DFT results

compound  system  theory  remark  log10 of the net rate per site in s⁻¹, ignoring competing reactions (250 °C)  log10 of the net rate per site in s⁻¹, ignoring competing reactions (400 °C)  log10 of the net rate per site in s⁻¹, ignoring competing reactions (550 °C)
a-Si₃N₄ with 4.3 NH₂/nm² and 4.3 NH/nm²  reaction [CH3O3S]* + MoO2Cl2 → Cl* + [CH3O3S]MoO2Cl at a full inhibitor layer of methanesulfonic acid (bound by MeSO3H + NH2* → CH3SO3* + NH3; 3.4 per nm²), 1.16 nm² periodic slab, gas held at 10 Pa  transition-state theory on r²SCAN+rVV10  not checked against measurements; from a constrained structure, not a true saddle; its edge-sharing tetrahedra may be unusually reactive; one patch of a glass that a learned potential made; the slab has a lower form; with estimated vibrations  -16.6  -13.0  -10.8